Calculated properties

adsorbate-free amorphous HfO₂, MoO2Cl2 adsorbed on a full inhibitor layer of aniline (bound by aniline → C6H6N* + H*; 1.7 per nm²), 1.19 nm² supercell, gas pressure 10 Pa by transition-state theory on r2SCAN+rVV10 (remark: not checked against measurements; one patch of a glass that a learned potential made; with estimated vibrations) → lg θeq for molecular adsorption at 400 °C, with no reactions considered -1.7
clean W(110) surface, tricarbonyl(trimethylenemethane)ruthenium adsorbed on a full inhibitor layer of aniline (bound by aniline → C6H6N* + ½ H2; 2.7 per nm²), less one molecule per cell,, 1.48 nm² supercell, gas pressure 10 Pa by transition-state theory on r2SCAN+rVV10 (remark: not checked against measurements; with estimated vibrations) → lg θeq for molecular adsorption at 250 °C, with no reactions considered 0.0
a-SiO₂ with a surface OH coverage of 4.1 per nm², bis(hexafluoroacetylacetonato)copper adsorbed, 2.90 nm² supercell, gas pressure 10 Pa by transition-state theory on ωB97M-V//r2SCAN+rVV10 (remark: not checked against measurements; one patch of a glass that a learned potential made; the slab has a lower form) → lg θeq for molecular adsorption at 250 °C, with no reactions considered -1.8
clean TiN(100) surface, tricarbonyl(cycloheptatriene)molybdenum adsorbed on a full inhibitor layer of acetylacetone (enol) (bound by Hacac → C5H7O2* + ½ H2; 3.4 per nm²), 1.78 nm² supercell, gas pressure 10 Pa by transition-state theory on r2SCAN+rVV10 (remark: not checked against measurements; its electronic state is in doubt; with estimated vibrations) → lg θeq for molecular adsorption at 250 °C, with no reactions considered -8.9
clean Ru(0001) surface, bis(ethylcyclopentadienyl)ruthenium adsorbed on a full inhibitor layer of 1-hexene (bound by BuCHCH2 → C6H11* + ½ H2; 4.4 per nm²), less one molecule per cell,, 1.57 nm² supercell, gas pressure 10 Pa by transition-state theory on r2SCAN+rVV10 (remark: not checked against measurements; with estimated vibrations) → lg θeq for molecular adsorption at 250 °C, with no reactions considered -5.6